Simulation summary

## MoRu7 in P-6m2
PBEsol+DMFT at 600 K with a fixed double counting, paramagnetic results
paramagnet's gap by DMFT: 0.0 eV
mass enhancement by DMFT: 1.15
electronic heat capacity coefficient γ by DMFT, per formula unit: 17.0 mJ/(mol K²)
largest instantaneous local moment along one axis by DMFT: 1.77 μB
paramagnet's largest lasting local moment along one axis by DMFT: 0.09 μB

## Ni2Bi in No. 63
r2SCAN+rVV10 results
density: 10.20 g/cm³
energy above competing phases: 93 meV/atom
cohesive energy: 4.03 eV/atom
states at Fermi level: 0.79 per eV per atom

## Ni3VO5 in No. 2
r2SCAN+U results
formation energy: -1.6 eV/atom

## ZrC2N4 in No. 15
r2SCAN+rVV10 results
volume: 9 Å³/atom

## CuPdTe3 in No. 164
r2SCAN+rVV10 results
formation energy: -0.2 eV/atom

## HTB-FeF3 in Cmcm, (110) surface
r2SCAN+U results
ionization potential: 10.2 eV

## V7Tc7Ni3Al4B14 in No. 38
r2SCAN meta-GGA results
energy above competing phases: -2 meV/atom
cohesive energy: 6.16 eV/atom
states at Fermi level: 0.40 per eV per atom

## Co3Si in Cmcm, (110) surface
r2SCAN meta-GGA results
surface energy: 2.1 J/m2

## BeCN2 in No. 9
r2SCAN meta-GGA results
density: 2.85 g/cm³
energy above competing phases: 204 meV/atom
cohesive energy: 5.64 eV/atom

## SiP in P-3, no spin
r2SCAN+rVV10 results
formation energy: -0.1 eV/atom
measured: SiP (Cmc21): formation enthalpy = -62 kJ/mol, or -0.321 eV/atom (298 K, relative to white phosphorus)

## Mg8GeSi3O16 in Pm
r2SCAN meta-GGA results
formation energy: -2.9 eV/atom

## NbVO5 in No. 62
r2SCAN+rVV10 results
formation energy: -2.7 eV/atom